compound & space group & case & theory & remark & result \\
\hline
amorphous In-Ga-Zn oxide (In:Ga:Zn = 4:1:1) & - & Ga atom (bonded to 4 O and 1 H; to 4 O without the defect; 1.74 Å from the defect) at interstitial H (charge -1; as H on metal; nearest metals Zn at 1.7 Å, Ga at 1.7 Å, Zn at 2.3 Å, Zn at 2.7 Å and Ga at 3.1 Å) & r2SCAN & such values missed their lab check; a learned potential made the glass; usually not the lowest form at this charge; the sign means little, as η is near 1 & ⁷¹Ga quadrupole coupling C_Q (eQV_zz/h) -7.1 MHz; quadrupolar asymmetry parameter ηQ 0.92 \\
diamond cubic Si & Fd-3m & Ti on Si's site, charge -1, spin 1/2, about D2d symmetry, nucleus: Si with 4 Si at 2.35 to 2.36 Å, 7.71 Å from the atom with the most spin, mean of 4 alike & r2SCAN on HSE06 geometries & sensitive to the k-mesh; the isotropic part lacks core polarization & ²⁹Si isotropic hyperfine coupling constant 1.09 MHz; ²⁹Si dipolar hyperfine coupling T (A∥ = a_iso + 2T) 0.12 MHz \\
rhombohedral (R3m) InGaZnO4 in which 6.25% of the Ga is replaced by Zr ([Zr] = 7.7×10²⁰ cm⁻³) & - & Ga and Zn ordered into separate layers, periodic impurities in the neutral charge state, lattice vectors from r2SCAN before doping, SOC off & LAK on r2SCAN geometries & the same calculation in HSE06 missed its lab check & m*_opt ∥ c (undoped host, rigid bands, same n) 0.400 m_0; optical mass tensor component normal to c for undoped host bands rigidly filled to the same electron density 0.391 m_0 \\
wurtzite ZnO with Mg on 66.7% of the cation sites & - & (0001) film at -2% biaxial strain, one quasi-random Mg32Zn16O48 cell & r2SCAN+rVV10 & - & theoretical density 3.895 g/cm3; effective polar phonon frequency perpendicular to c 499 cm^-1; ω_eff,∥ of the polar phonons (∥ c) 463 cm^-1 \\
In(CH3)3 + SiHCl3 → In(SiCl3)(CH3)2 + CH4 silylation transition state in the gas phase & - & singlet PES & ωB97X-D3(BJ) & - & d(In–C) of the breaking bond 2.37 Å; Mayer bond order of the scissile indium–carbon bond 0.57; d(H–Si) of the breaking bond 1.81 Å; Mayer bond order of the scissile hydrogen–silicon bond 0.47; d(In–Si) of the forming bond 2.89 Å; Mayer's bond order for the nascent indium-silicon bond 0.28 \\
CoCp2 adsorbed on bare AlN(10-10) & - & non-dissociative adsorption, θ = 1.08 nm⁻² & RPBE-D3//r2SCAN+rVV10 & not checked against measurements; partly dissociated, with a bond stretched by over 18%; a dense layer's value rather than a lone molecule's; at best metastable, as a reacted form is lower in r2SCAN+rVV10 & energy of adsorption, negative when adsorption is favorable -1.35 eV \\
Ti(NMe2)4 adsorbed on bare NiAl(110) & - & non-dissociative adsorption, θ = 1.08 nm⁻² & r2SCAN+rVV10 & - & Bader charge on the adsorbate (net, positive for electron loss) -0.54 e; change in work function on adsorption (ΔΦ) -1.80 eV \\
gas-phase dissociation Mg(NEtMe)(OH)⁻ → Mg(OH) + NEtMe⁻ & - & - & ωB97M-V//ωB97X-D3(BJ) & not checked against measurements & E_diss at 0 K 2.61 eV \\
[MoOF2(OH)2]⁻(aq) & - & distorted trigonal bipyramidal, doublet & B3LYP-D4/C-PCM with no outer waters & - & largest harmonic vibrational wave number ν̃ 3756 cm^-1 \\
amorphous mixed oxide of indium, gallium and zinc in the atomic proportions 2:3:1 & - & Ga atom (bonded to 4 O; 3.17 Å from the defect) at interstitial H (charge +1; as a hydroxyl; nearest metals Ga at 2.4 Å, In at 2.6 Å, In at 2.9 Å, Zn at 3.0 Å and Ga at 3.1 Å) & LAK on r2SCAN geometries & such values missed their lab check; a learned potential made the glass; includes a lasting rearrangement of the glass & ⁷¹Ga quadrupole coupling C_Q (eQV_zz/h) 21.1 MHz \\
gaseous InCl2(NEtMe) & - & name: dichloro(ethylmethylamido)indium & ωB97X-D3(BJ) & - & shortest central atom–ligand distance d(In–Cl) 2.297 Å; max. central atom-ligand distance d(In-Cl) 2.313 Å; r(In-N) 1.979 Å; angle Cl-In-Cl 114 °; min ∠Cl-In-N 115 °; ∠(Cl–In–N)_max 131 ° \\
bare monoclinic HfO2(001) & - & ordered monolayer of the phosphonic acid C10H6F17O3P (R-PO(OH)2 → RPO3H* + H*, R = 1H,1H,2H,2H-perfluorodecyl, H* on a surface anion) & optB88-vdW on rev-vdW-DF2 geometries & this kind of calculation missed its lab check; at one density or more, includes a rearrangement of the surface; at one density or more, protons moved, so the layer isn't quite the equation's product; at one density or more, the reference surface relaxed to a lower form & surface coverage that minimizes the energy per molecule (out of 1.9, 2.53 and 3.79) 1.90 molecules/nm² \\
AlN with 8.33% cation-site In doping in the layered-hexagonal (h-BN-type) phase, layers held planar & - & film constrained in plane to the (0001) net of the wurtzite phase, equibiaxial strain +3%, alloy modeled by one Al44In4N48 SQS & PBEsol & not checked against measurements & ΔE relative to the wurtzite film 229.7 meV per formula unit \\
amorphous SiO2 with one OH group to six Si (modelled as Si36O75H6) & - & one CH4 molecule, at one cell's lowest site, centred 3 Å from the nearest atom of the undisturbed glass, closest contact H to O 2.53 Å & rev-vdW-DF2 on r2SCAN+rVV10 geometries & not checked against measurements; the glass is a bond-switching model & dissolution energy (referenced to the free gas, negative if favorable) -0.23 eV \\
gas-phase dissociation AlCl2(StBu)⁻ → AlCl2⁻ + StBu & - & - & ωB97M-V//ωB97X-D3(BJ) & not checked against measurements & E_diss at 0 K 2.41 eV \\
elementary step MoO2Br2* → MoOBr2* + O* on Si-covered Mo(110) with 10.7 preadsorbed Si atoms per nm² & - & slab cell with a surface area of 1.12 nm² & r2SCAN+rVV10//rev-vdW-DF2 & the same calculation in rev-vdW-DF2 missed its lab check on clean surfaces' barriers; the barrier may be far too high, as the path may not begin at the reactant's lowest pose; only an estimate, as no saddle converged & transition-state energy relative to the gas-phase reactant -1.98 eV; change in transition-state energy from the clean surface, with both energies relative to the gas 3.73 eV \\
elementary step SiH2N(C(CH3)(NCH(CH3)2))(CH(CH3)2)* → SiHN(C(CH3)(NCH(CH3)2))(CH(CH3)2)* + H* over Co(0001) & - & - & r2SCAN+rVV10//rev-vdW-DF2 & the same calculation in rev-vdW-DF2 missed its lab check; its magnetic state may differ from rev-vdW-DF2's; the barrier may be far too high, as the path may not begin at the reactant's lowest pose & activation barrier relative to the adsorbed reactant 0.76 eV \\
a-InGaZnO4 & - & O atom (bonded to 2 In and 1 Ga; 3.28 Å from the defect) at interstitial H (charge +1; as a hydroxyl; nearest metals Ga at 2.5 Å, Zn at 2.5 Å, Zn at 2.5 Å, Zn at 2.6 Å and Ga at 3.0 Å) & r2SCAN & not checked against measurements; a learned potential made the glass; without the cell's charged background, about 0.2 eV higher per unit of positive charge; with the core hole its sign may differ & initial-state chemical shift of the O 1s binding energy from its mean in the defect-free film 0.28 eV; initial-state O 1s core-level binding energy shift relative to the same atom in the defect-free structure 0.03 eV \\
reaction MoCp(NH)* → Mo(Cp)* + NH* on Mo/N-terminated β-Mo2N(001) & - & - & harmonic transition-state theory on rev-vdW-DF2 & this method missed its lab check on barriers & log10(k1/s⁻¹), forward step, T = 200 °C 2.5; log10(k1/s⁻¹), forward step, T = 300 °C 4.4; log10(k1/s⁻¹), forward step, T = 400 °C 5.8; log10 of the reverse reaction rate per site in s⁻¹ at unit coverages and 300 °C 8.5 \\
4H-SiC & P63mc & Y on Si's site, 4H polytype, quasi-cubic (k) Si site, charge -1, no free-carrier scattering, 1e20 defects/cm³ & HSE06 (partly with r2SCAN force constants) + T-matrix and Boltzmann transport & the same calculation in r2SCAN missed its lab check on dopants that give free carriers; the defect's scattering is probably a little low; from a small supercell, whose images affect the defect strongly & in-plane (⊥ c) lattice thermal conductivity at 300 K 171 W m⁻¹ K⁻¹; phonon thermal conductivity parallel to the c-axis at T = 300 K 146 W m⁻¹ K⁻¹ \\
otherwise H-covered In0.25Ga0.75N(0001) & - & reaction NH2* + H* → NH3(g) (recombinative desorption) at two neighbouring top atoms (Ga-NH2 and Ga-H), H on three top atoms in four, 1.11 nm² cell & r2SCAN+rVV10 & one random arrangement of the alloy & TS distance between the N and H atoms that become bonded 1.43 Å; d(Ga–H) at the TS (bond cleaved) 1.81 Å; d(Ga–N) at the TS (bond cleaved) 1.94 Å; lower bound on the size of the imaginary frequency along the reaction coordinate at the TS 1220 cm^-1 \\
cyclo[CH(Si)CHCHCHCH] adsorbed on Ni/Si-terminated NiSi(010) (axes b < a < c) & - & - & rev-vdW-DF2 & - & smallest bond length between Si of the adsorbate and Ni of the surface 2.29 Å; shortest Si_ads–Si_surf distance 2.31 Å; smallest bond length between C of the adsorbate and Ni of the surface 2.25 Å; smallest bond length between C of the adsorbate and Si of the surface 1.92 Å; intramolecular Si–C bond length of the adsorbed species 2.03 Å; longest carbon-carbon bond length in the adsorbate 1.54 Å \\
ferroelectric LiNbO3 & - & Na on the Li site (Na(Li)), Δμi = 0 for all elements, relative to the elemental phases & r2SCAN with HSE06 band edges & not checked against measurements & formation energy ΔEf with the Fermi level at the center of the bandgap 0.72 eV; defect charge state q (EF at midgap) 0.00 e \\
loss of SH from Y(SH)2 to give Y(SH) in the gas phase & - & - & r2SCAN-D4//ωB97X-D3(BJ) & not checked against measurements & bond dissociation energy at 0 K 3.95 eV \\